Computed values

## atomic H adsorbed on Ru/Si-terminated CsCl-type RuSi(110) precovered with 10.3 Si per nm², supercell area of 0.97 nm²
r2SCAN+rVV10//rev-vdW-DF2 results
remark: the same calculation in rev-vdW-DF2 missed its lab check on clean surfaces
H<sub>2</sub>(g)-referenced formation energy: -0.45 eV
change in adsorption energy relative to the clean surface (positive = weaker binding): -0.17 eV